First-principles data

Q: What does r2SCAN+rVV10 give for I-covered InP(110) at a coverage of 8.2 I atoms/nm², starting from the clean surface (A = 1.47 nm² per surface cell) (remark: a rebuilt layer, which a real surface needn't reach; from a provisional projection)?
A: The mean I-In ICOHP for added I bonded to 1 In is -4.96 eV and the average I–In ICOBI of added I atoms coordinated to 1 In is 0.93.